Th3Al2 (P4/mbm): theory against experiment

Lattice constant c. Calculations give 3.731 Å with r2SCAN. Measurements give 4.221 Å (tetragonal).

Density. Calculations give 9.038 g/cm³ with r2SCAN. Measurements give 8.945 g/cm³ (X-ray density), 8.98 g/cm³ (tetragonal, powder, experimental density) and 9.02 g/cm³ (tetragonal, powder, X-ray density).

Lattice constant a. Calculations give 8.595 Å with r2SCAN. In the lab it is 8.134 Å (tetragonal).

Band gap. Calculations give 0.00 eV with PBEsol, 0.00 eV with r2SCAN and 0.00 eV with r2SCAN+SOC. Measurements give 0 eV (tetragonal, a metal, no gap).